Computed values

| crystal | symmetry | case | method | remark | result |
|---|---|---|---|---|---|
| AlN (aluminum nitride) | - | missing nitrogen atom next to silicon replacing aluminum, N↑ − N↓ equivalent to 1 μB at q = +3 and 0 μB at q = +2, higher-lying local minimum at q = +3 | DD-r2SCAN | one charge is never the lowest (negative U); the pair isn't bound at some charges | mass-weighted structural difference ΔQ = (Σ m$_{i}$ ΔR_i²)^½ between charge states +3 and +2 2.73 amu^½ Å; largest shift in atomic position between the relaxed +3 and +2 charge states 0.39 angstrom |
| OH/H-terminated Si$_{0.5}$Ge$_{0.5}$(100) (OH on Si and H on Ge of each dimer, alternating sides along the row) | - | C atom (in C5H2F6O2; bonded to O and 2 C, and to Ge of the surface) of reacted hexafluoroacetylacetone (enol) (inserted into a surface Ge-Si bond), adsorbate coverage of 0.82 per nm² | HSE06 ΔSCF on r2SCAN+rVV10 geometries | its lab check passed, but had no case like this; one random arrangement of the alloy; other products may be lower | C 1s BE (vs. E$_{vac}$ of the adsorbate-free surface, one-point calibration to experiment) 291.29 eV |
| amorphous In-Ga mixed oxide with a molar In-to-Ga ratio of 2:1 | - | In atom (with a share of the trapped electrons; neighbours O at 2.14, 2.15, 2.24, 2.37 and 2.50 Å; nearest metal In at 2.77 Å; 2.98 Å from the defect) at interstitial H (charge -1; as a hydroxyl; nearest metals Ga at 2.4 Å, In at 2.7 Å, In at 2.8 Å, Ga at 2.8 Å and In at 3.0 Å) | LAK ΔSCF on r2SCAN geometries | not checked against measurements; a learned potential made the glass; it may ionize in a larger cell; metals trap two of the electrons, and in HSE06 such forms are almost never as stable as charge +1; without the cell's charged background, about 0.2 eV higher per unit of positive charge | In 3d XPS binding energy shift vs. the mean over In atoms in the defect-free film -0.53 eV |
| fcc Ir Σ5 (001) twist grain boundary containing N | - | one solute per 0.74 nm² of boundary area | GGA-PBEsol | only its sign in r2SCAN was checked against measurements | Rice-Wang strengthening energy per solute atom (positive = strengthening, negative = embrittling), solute in its most stable site on either fracture surface -1.55 eV |
| the gas-phase oxidative addition Pt(acac)2 + CH4 → PtH(acac)2(CH3) | - | acac: acetylacetonate | ωB97X-D3(BJ) | - | d(C–H) of the broken bond in the product 2.46 angstrom; Mayer's bond order for the ruptured carbon-hydrogen bond in the reaction product 0.03; length of the new platinum–carbon bond in the reaction product 2.02 angstrom; Mayer bond order of the new Pt-C bond in the product 1.00; length of the new platinum–hydrogen bond in the reaction product 1.53 angstrom; Mayer bond order of the new Pt-H bond in the product 0.92 |
| excess Rh atom in non-crystalline Si$_{2}$N$_{2}$O | - | in the +3 charge state, mean over the most stable site of each cell | r²SCAN | this method missed its lab check; a learned potential made the glass; the guest binds to a flaw of the glass in some cells | distance from Rh to its nearest neighbor 2.00 angstrom |
| surface reaction SiH$_{3}$CH$_{3}$* → CH$_{3}$* + SiH$_{3}$* over Si-terminated tetragonal MoSi$_{2}$(112) pre-covered by 16.9 Si atoms per square nanometre | - | lateral cell area: 1.24 nm² | harmonic transition-state theory on RPBE//rev-vdW-DF2 | the layer has a lower arrangement that the search missed; the surface itself rearranges; counts from the reactant's rearranged layer; the top may be too high, as its layer is in a higher form than the reactant's | log10 of the reactive sticking coefficient at 300 °C -18.8 |
| 4H-SiC | P63mc | Al on Si's site next to B on C's site, 4H polytype, charge +1, spin 1/2, on the hexagonal site of Si and the quasi-cubic site of C, about Cs symmetry | HSE | this charge is never the stable one; probably depends on the cell's size | total aluminum spin population 0.00 electrons; total boron spin population 0.17 electrons; total carbon spin population 0.74 electrons; total silicon spin population 0.09 electrons |
| interstitial Zn near the a-SiO$_{2}$/a-InGaZnO$_{4}$ interface (model 2) | - | amorphous SiO$_{2}$ layer, 0.7 Å away from interface 1, bonded to 4 oxygen atom(s) when the charge is +2 and 4 when it is 0 | HSE | one site in one model; one charge is only metastable; includes a wider rearrangement of the stack; this method missed its lab check | thermodynamic transition level ε(+2/0) relative to the valence band maximum of amorphous SiO$_{2}$ 4.09 eV; E$_{CBM}$(a-SiO$_{2}$) − ε(+2/0) 3.39 eV |
| reaction MoHCp(CO)* → MoH(Cp)* + CO* on Mo(110) | - | - | harmonic transition-state theory on optB88-vdW//rev-vdW-DF2 | the same calculation in rev-vdW-DF2 missed its lab check on barriers; only an estimate, as no saddle converged | log10 k$_{fwd}$ (s⁻¹) at 200 °C 3.9; log10 k$_{fwd}$ (s⁻¹) at 300 °C 5.6; log10 k$_{fwd}$ (s⁻¹) at 400 °C 6.7 |
| TiN | Fm-3m | interstitial Ga | optB86b-vdW on r2SCAN geometries | not checked against measurements | solution energy of Ga relative to bulk Ga 10.32 eV |
| additional calcium atom in an amorphous Si-rich SiN:H matrix with 13 atomic percent hydrogen | - | defect charge +2, E$_{F}$ at mid-gap, mean over cells (lowest-energy site in each) | HSE06 on r2SCAN geometries | not checked against measurements; the glass is a bond-switching model | E$_{sol}$ (ref. free Ca atom) -2.51 eV |
| protolytic elimination of HBr from TiHBr$_{3}$ + H$_{2}$ to form TiH$_{2}$Br$_{2}$ in the gas phase | - | - | collision-limit rate theory on PBE0-D3(BJ)//ωB97X-D3(BJ) | the same calculation in ωB97M-V missed its lab check on rates; no saddle was found, and the real rate may be far lower | upper-bound log₁₀[k$_{∞}$(100 °C)/(cm³ molec⁻¹ s⁻¹)] -34.0; upper-bound log₁₀[k$_{∞}$(200 °C)/(cm³ molec⁻¹ s⁻¹)] -28.4; upper-bound log₁₀[k$_{∞}$(300 °C)/(cm³ molec⁻¹ s⁻¹)] -24.7; upper-bound log₁₀[k$_{∞}$(400 °C)/(cm³ molec⁻¹ s⁻¹)] -22.1 |
| NbAs | I41md | free-standing 2.95 nm thick (001) film, 20 atomic layers, unlike faces with the top one Nb-terminated, with 8.3 H atoms/nm² adsorbed in an ordered layer on the top face, 300 K, current along the less conductive in-plane <100> axis, by projection on atomic spheres | r²SCAN | magnetic here, unlike the bulk, perhaps spuriously; its moments are unsure; functionals differ widely on its moments; not relaxed again in its lowest spin state; another spin state competes | fraction of the ballistic conductance carried by layer 12 from the top (As) 0.8 %; fraction of the ballistic conductance carried by layer 13 from the top (Nb) 5.3 %; fraction of the ballistic conductance carried by layer 14 from the top (As) 1.4 %; fraction of the ballistic conductance carried by layer 15 from the top (Nb) 9.4 %; fraction of the ballistic conductance carried by layer 16 from the top (As) 1.2 %; fraction of the ballistic conductance carried by layer 17 from the top (Nb) 8.1 % |
| β-phase Si$_{3}$N$_{4}$(0001) at coverages of 6.0 NH$_{2}$ nm⁻² and 6.0 NH nm⁻² | - | reaction N-SiH2(NEt2)* + NH3 + NH3 → N-SiH2(NH2)* + HNEt2 + NH3 (co-reactant's ligand exchange; following N-H* + SiH2(NEt2)2 → N-SiH2(NEt2)* + HNEt2; the grafted Si is bonded to one NH of the surface), lateral cell size 1.50 nm² | rev-vdW-DF2//r2SCAN+rVV10 | r2SCAN+rVV10 missed its lab check on barriers | activation energy E$_{a}$ measured from the adsorbed state 1.13 eV; TS energy relative to isolated reactants 0.47 eV; reverse barrier from the adsorbed products 1.05 eV |
| the reaction AlI3* → AlI2* + I* on Al/Ni-terminated NiAl(110) precovered with 3.2 CH2CHCH2 per nm² | - | 0.94 nm² cell | harmonic transition-state theory on RPBE//rev-vdW-DF2 | the layer rearranges into a higher form than its reference, and a lower one may exist; the surface itself rearranges; may be too fast, as any rise to the separated fragments isn't counted; the reactant is unbound in this method, so this means little | log10 k$_{fwd}$ (s⁻¹) at 200 °C 7.7; log10 k$_{fwd}$ (s⁻¹) at 300 °C 8.5; log10 k$_{fwd}$ (s⁻¹) at 400 °C 9.1 |